Computed values

* non-crystalline InGaZnO4 formed by cooling at 270 kelvin per picosecond, O atom (bonded to 2 In, 1 Ga and 1 Zn; 3.52 Å from the defect) at an O vacancy (charge 0; the missing O was bonded to 2 In, 1 Ga and 1 Zn; nearest metals Zn at 1.8 Å, In at 1.9 Å, In at 2.7 Å, Ga at 3.3 Å and Ga at 3.5 Å): LAK on r2SCAN geometries (remark: such values missed their lab check; a learned potential made the glass; includes a lasting rearrangement of the glass) C_Q(¹⁷O) -3.14 MHz